Computed values

| crystal | symmetry | method | excess of the least direct gap over the band gap by DD-r2SCANH [eV] |
|---|---|---|---|
| CdIn$_{2}$GeN$_{4}$ | I$\bar{4}$2m | DD-r2SCANH with spin-orbit coupling | 0.00 |
| rutile titania | P4$_{2}$/mnm | DD-r2SCANH | 0.00 |
| pyrochlore yttrium dititanate | - | DD-r2SCANH with spin-orbit coupling | 0.00 |
| CdZn2O3 | Cc | DD-r2SCANH with spin-orbit coupling | 0.00 |